{"compound": "C segregated to the Σ7 (21-30)[0001] symmetric tilt GB in hexagonal close-packed Ru", "system": "interstitial, 3.28 solute atoms/nm²", "method": "r2SCAN meta-GGA", "smallest distance between an carbon atom and any ruthenium atom [Å]": 1.96, "QTAIM (Bader) atomic charge of the C solute [e]": -0.87, "additional expansion perpendicular to the boundary plane vs. the clean boundary [Å]": 0.15}
{"compound": "cubic ruthenium monoaluminide", "space_group": "Pm-3m", "system": "one C atom captured by the Al monovacancy, C coordinated by 4 Ru and 1 Al", "method": "r2SCAN meta-GGA", "closest C-Ru contact [Å]": 2.02, "closest C-Al contact [Å]": 2.10, "off-center displacement of C from the vacancy at the nearest ideal Al site [Å]": 1.14}